Computed values

- amorphous In-Ga-Zn oxide (In:Ga:Zn = 2:3:1), 12 non-hydroxyl O atoms (those within 4 Å of the defect) at interstitial H (charge -1; as a hydroxyl; nearest metals Zn at 2.3 Å, Zn at 2.4 Å, In at 2.6 Å, Ga at 2.6 Å and Ga at 2.7 Å): r2SCAN (remark: not checked against measurements; a learned potential made the glass; metals trap two of the electrons, and in HSE06 such forms are almost never as stable as charge +1; includes a lasting rearrangement of the glass; without the cell's charged background, about 0.2 eV higher per unit of positive charge) mean initial-state O 1s binding-energy shift (relative to the same atoms without the defect) -0.07 eV
- a-InGaO (In:Ga = 3:1), O atom (of a hydroxyl; neighbours In at 2.24 Å (which has 6 O), In at 2.40 Å (6 O), In at 2.47 Å (6 O); H at 0.977 Å; 0.98 Å from the defect) at interstitial H (charge +1; as a hydroxyl; nearest metals In at 2.4 Å, In at 2.6 Å, In at 2.6 Å, In at 2.8 Å and In at 2.9 Å), broadening of 1 eV, energy axis shifted so the ZnO peak matches experiment: LAK with a full core hole on r²SCAN geometries (remark: not checked against measurements; a learned potential made the glass) peak cross-section of the O K-edge absorption (1st of 4 peaks) 0.95 Mb, peak cross-section of the O K-edge absorption (2nd of 4 peaks) 1.07 Mb, peak cross-section of the O K-edge absorption (3rd of 4 peaks) 0.70 Mb, peak cross-section of the O K-edge absorption (4th of 4 peaks) 0.35 Mb
- germanium (Ge), (V_Ge + C_Ge) complex, most favourable atomic arrangement for each defect charge: r2SCAN (remark: the spin is unsure) lowest principal value of the elastic dipole (positive if it expands the crystal) (charge 0) -24.4 eV, middle principal value of the elastic dipole (positive if it expands the crystal) (charge 0) -15.6 eV, highest principal value of the elastic dipole (positive if it expands the crystal) (charge 0) -2.1 eV
- amorphous multicomponent oxide with In, Ga and Zn cations in a mole ratio of 4:1:1, O atom (bonded to 3 In and 1 Zn; 3.66 Å from the defect) at an O vacancy (charge 0; the missing O was bonded to 4 In; nearest metals In at 1.8 Å, In at 2.1 Å, In at 2.2 Å, In at 2.8 Å and In at 3.5 Å): HSE06 on r²SCAN geometries (remark: such values missed their lab check; a learned potential made the glass; includes a lasting rearrangement of the glass) quadrupole coupling C_Q of ¹⁷O -3.83 MHz
- amorphous multicomponent oxide with In, Ga and Zn cations in a mole ratio of 2:1:3, O atom (bonded to 2 In and 2 Zn; 3.81 Å from the defect) at interstitial H (charge -1; as a hydroxyl; nearest metals Zn at 2.4 Å, Ga at 2.4 Å, In at 2.6 Å, In at 2.8 Å and Zn at 3.0 Å): r2SCAN (remark: not checked against measurements; a learned potential made the glass; metals trap two of the electrons, and in HSE06 such forms are almost never as stable as charge +1; without the cell's charged background, about 0.2 eV higher per unit of positive charge; with the core hole its sign may differ) initial-state O 1s binding-energy shift (relative to its element's mean in the defect-free film) -0.47 eV, initial-state O 1s binding-energy shift (relative to the same atom without the defect) -0.06 eV
- Si(100)-(2×1):Br with one Br per dimer Si atom, one impact of a neutral 25 eV Cl atom, normal incidence aimed 0.93 Å from Br and 0.70 Å from Si, the first 2.1 Å above the top and the second at the top, slab at 0 K: r²SCAN molecular dynamics (remark: one trajectory, not a mean) greatest depth of the Cl (below the host's highest atom, negative above it) -0.64 Å, closest approach of the projectile to any Br atom 1.54 Å, closest approach of the projectile to any Si atom 1.95 Å, greatest recoil energy of any of the slab's Si atoms 1.17 eV, greatest recoil energy of any of the slab's Br atoms 10.20 eV
- amorphous multicomponent oxide with In, Ga and Zn cations in a mole ratio of 1:2:1, Ga atom (neighbours O at 1.84, 1.90 and 1.96 Å; nearest metal Zn at 3.18 Å; 1.79 Å from the defect) with the most spin in its sphere at an O vacancy holding one H (charge 0; as H on metal; the missing O was bonded to 1 In, 1 Ga and 1 Zn; nearest metals Ga at 1.8 Å, Zn at 2.2 Å, In at 2.5 Å, Zn at 3.2 Å and Ga at 3.2 Å): HSE06 on r²SCAN geometries (remark: not checked against measurements; a learned potential made the glass; this method's Ga and In couplings were 30 to 70% too small in two measured radicals; the isotropic part lacks core polarization; this form is never the stable one in HSE06) isotropic ⁶⁹Ga hyperfine coupling 2943 MHz, principal ⁶⁹Ga hyperfine value (smallest in size) 2879 MHz, principal ⁶⁹Ga hyperfine value (middle in size) 2880 MHz, principal ⁶⁹Ga hyperfine value (largest in size) 3069 MHz
- a-GaZnO (Ga:Zn = 1:1), Ga atom (bonded to 4 O; 3.71 Å from the defect) at an O vacancy holding one H (charge -1; as H on metal; the missing O was bonded to 2 Ga and 1 Zn; nearest metals Ga at 1.2 Å, Ga at 1.8 Å, Zn at 2.1 Å, Ga at 3.4 Å and Ga at 3.7 Å): r2SCAN (remark: such values missed their lab check; a learned potential made the glass; metals trap two of the electrons) quadrupole coupling C_Q of ⁷¹Ga 15.4 MHz, field-gradient asymmetry η 0.64
- a-GaZnO (Ga:Zn = 1:5), Zn atom (bonded to 5 O; 3.44 Å from the defect) at an O vacancy (charge 0; the missing O was bonded to 1 Ga and 3 Zn; nearest metals Ga at 1.4 Å, Zn at 1.7 Å, Zn at 2.0 Å, Zn at 2.3 Å and Zn at 3.4 Å): r2SCAN (remark: not checked against measurements; a learned potential made the glass; with the core hole its sign may differ) initial-state Zn 1s binding-energy shift (relative to its element's mean in the defect-free film) -0.54 eV, initial-state Zn 1s binding-energy shift (relative to the same atom without the defect) -0.09 eV
- amorphous InGaZnO₄ surface with 6.9 OH groups per nm², band of the Ti-Cl stretch of Cl bonded to Ti (mixed with the Ti-Cl stretch of Cl bonded to Ga and Ti; Zn-O stretch of OH bonded to two Zn; the lower in wavenumber of 2 such; one mode per cell) at the reacting site after the step O-H* + TiCl4 → O-TiCl3* + HCl, A_cell = 1.2 nm²: PBEsol (remark: such values missed their lab check in r2SCAN+rVV10; one small patch, and a learned potential made the glass; the product may have lower forms; less sure, as it couples to atoms that were held) harmonic wavenumber 375 cm-1
- bare rutile TiO2(110), reaction H2O → OH* + H* (dissociative adsorption), 1.15 nm² cell: transition-state theory on r²SCAN+rVV10 (remark: this method missed its lab check on barriers; sensitive to the slab's thickness) log10 of the rate constant of crossing the barrier in s⁻¹ (from the adsorbed state, 100 °C) 11.3, log10 of the rate constant of crossing the barrier in s⁻¹ (from the adsorbed state, 200 °C) 11.5, log10 of the rate constant of crossing the barrier in s⁻¹ (from the adsorbed state, 300 °C) 11.7, log10 of the rate constant of crossing the barrier in s⁻¹ (from the adsorbed state, 400 °C) 11.8
- amorphous In-Ga-Zn oxide (In:Ga:Zn = 3:2:1), Ga atom (bonded to 5 O; to 4 O without the defect; 2.49 Å from the defect) at interstitial H (charge -1; as a hydroxyl; nearest metals Ga at 2.3 Å, In at 2.5 Å, Ga at 2.5 Å, In at 2.6 Å and In at 2.9 Å): LAK on r²SCAN geometries (remark: such values missed their lab check; a learned potential made the glass; metals trap two of the electrons, and in HSE06 such forms are almost never as stable as charge +1; includes a lasting rearrangement of the glass) quadrupole coupling C_Q of ⁷¹Ga 27.0 MHz
- decomposition of surface-bound Zn(C₂H₅)F to surface-bound Zn(C₂H₅) and fluorine adatom on Pt(111): RPBE//rev-vdW-DF2 (remark: this method puts whole depositions too far uphill) reaction energy (each species adsorbed separately) 0.16 eV
- hydroxylated wurtzite ZnO(0001) (5.6 bridging OH/nm²), C atom (bonded to 2 O, and to O of the surface) of intact adsorbed CO2, θ = 0.92 nm⁻²: r²SCAN ΔSCF on r²SCAN+rVV10 geometries (remark: not checked against measurements; the slab has an unscreened polarization field; a bond of the surface opens; less sure, as electrons probably drifted into a level that the hole pulls down) core-level C 1s binding-energy shift (relative to C bonded to 2 O in gaseous CO2) -5.53 eV, final-state (screening) part of the C 1s shift (relative to C bonded to 2 O in gaseous CO2) -3.11 eV
- beta-Ga2O3 (space group C2/m), Pt on Ga's site, charge 0, spin 1/2, on the Ga site with 6 O at a mean 2.00 Å, about C1 symmetry, nucleus: Ga with 6 O at 1.93 to 2.13 Å, 3.13 Å from the atom with the most spin: r²SCAN on HSE06 geometries quadrupole coupling eQVzz/h of ⁶⁹Ga 15.8 MHz, net spin on the atom (in its Voronoi cell) -0.001 electrons
- clean MgO(100) slab, Ru atom (in a molecule with no bond to the surface; bonded to 10 C) of intact adsorbed Ru(EtCp)2, θ = 0.71 nm⁻²: PBEsol ΔSCF on r²SCAN+rVV10 geometries (remark: its lab check passed, but had no case like this; its calibration, in a metal, may not carry over; less sure for a transition metal in a compound) core-level Ru 3d5/2 binding energy (from the vacuum level of the adsorbate-free surface, calibrated to one measured line) 284.76 eV
- amorphous In-Ga-Zn oxide (In:Ga:Zn = 10:1:1), O atom (bonded to 2 In and 1 Zn; 3.41 Å from the defect) at interstitial H (charge -1; as H on metal; nearest metals In at 1.8 Å, In at 2.6 Å, In at 2.9 Å, In at 3.0 Å and In at 3.1 Å): HSE06 on r²SCAN geometries (remark: such values missed their lab check; a learned potential made the glass; the structure isn't a minimum in HSE06; usually not the lowest form at this charge) quadrupole coupling C_Q of ¹⁷O -3.36 MHz
- gaseous Ga(tBu)2, name: bis(tert-butyl)gallium: G0W0@ωB97X-D3(BJ)//ωB97X-D3(BJ) (remark: not checked against measurements) binding energy of occupied level 19 (counted from the highest, with levels of like energy grouped) 25.3 eV
- chlorinated α-Al₂O₃(0001) (5.1 nm⁻² terminal Cl, 5.1 nm⁻² μ-OH), reaction O-H* + SiH2(NEt2)2 → O-SiH2(NEt2)* + HNEt2 (first ligand exchange), lateral cell area of 1.37 nm²: r²SCAN+rVV10 length of the new Si-O bond in the product 1.73 Å
- gaseous GaH2(AsH3), name: (arsine)dihydridogallium: binary-encounter-Bethe (BEB) theory on G0W0 levels//ωB97X-D3(BJ) (remark: this method missed its lab check) peak total electron-impact ionization cross section 10.1 Å²
- niobium cluster (n = 4) on a bare GaN(10-10) substrate, most favorable adsorption geometry found, cluster unreacted with the surface: PBEsol (remark: the same calculation in r2SCAN+rVV10 missed its lab check; rests on an intact structure that is metastable against reacting with the surface; the flat form isn't level) energy to split into adsorbed clusters of 2 and 2 atoms 1.91 eV
- amorphous In-Ga oxide (In:Ga = 1:2), H atom (of a hydroxyl; nearest O at 1.034 and 1.45 Å; its O has Ga at 2.06 Å (which has 6 O), Ga at 2.08 Å (4 O), In at 2.23 Å (6 O)) at interstitial H (charge -1; as a hydroxyl; nearest metals In at 2.5 Å, In at 2.5 Å, Ga at 2.5 Å, Ga at 2.6 Å and In at 2.6 Å): LAK on r²SCAN geometries (remark: such values missed their lab check, which had only other elements; a learned potential made the glass; metals trap two of the electrons, and in HSE06 such forms are almost never as stable as charge +1) quadrupole coupling C_Q of ²H 0.115 MHz, field-gradient asymmetry η 0.08
- InMe3 adsorbed on hydroxylated monoclinic ZrO2(001), with 7.5 bridging OH per nm², intact molecule, surface coverage 0.93 nm^-2: r²SCAN+rVV10 (remark: not checked against measurements) adsorption energy (negative if bound) -1.18 eV
- reaction Ru(acac)2(CO)2(g) + 3 [AlH(CH3)2]2(g) → RuAl6(s) + 2 CH3CCC(CH3)O(g) + 2 CO(g) + H2(g) + 10 CH3(g) + 2 CH4(g) + 2 H2O(g), acac: acetylacetonate: ωB97M-V with measured sublimation enthalpies and rev-vdW-DF2's formation energy of the solid (remark: this method missed its lab check) reaction enthalpy at 298 K 20.81 eV